Computed values

formula & system & functional & shortest distance from the central nickel atom to a ligand fluorine atom [Å] & longest Ni–F distance from the central atom to a ligand [Å] & smallest F–Ni–F valence angle [degrees] & maximum F-Ni-F angle [degrees] \\
\hline
gaseous NiF3 & name: nickel trifluoride & ωB97X-D3(BJ) & 1.713 & 1.723 & 116 & 122 \\